DFT results

## amorphous SiO₂–MgO–Al₂O₃ (58.3 mol% SiO₂, 37.5 mol% MgO, 4.2 mol% Al₂O₃)
r²SCAN+rVV10 results
remark: a learned potential made the glass
density: 2.62 g/cm³

## amorphous Al₂O₃–MgO (55 mol% Al₂O₃, 45 mol% MgO)
r²SCAN+rVV10 results
remark: a learned potential made the glass
density: 3.11 g/cm³

## amorphous La₂O₃–Nb₂O₅ (56 mol% La₂O₃, 44 mol% Nb₂O₅)
r²SCAN+rVV10 results
remark: a learned potential made the glass
density: 5.653 g/cm³
Young's modulus: 78.933 GPa
mean coordination of the cations: 6.667
mean bond length: 2.306 Å
formation energy: -3.408 eV/atom

## amorphous Se₃₉Si₁₈Sb₁₇S₁₅.₉Ge₁₀
a learned potential results
density: 3.754 g/cm³
number density: 32.776 atoms/nm³
mean coordination: 2.767